crystal & system & method & remark & quadrupole coupling C_Q of ⁶⁷Zn [MHz] \\
\hline
a-InGaZnO$_4$ (cooling rate 3 K/ps) & Zn atom (bonded to 4 O; 2.69 Å from the defect) at an O vacancy (charge +2; the missing O was bonded to 1 In and 2 Ga; nearest metals Ga at 2.4 Å, Zn at 2.7 Å, Ga at 2.7 Å, In at 2.8 Å and Zn at 2.8 Å) & LAK on r2SCAN geometries & such values missed their lab check; a learned potential made the glass & 32.2 \\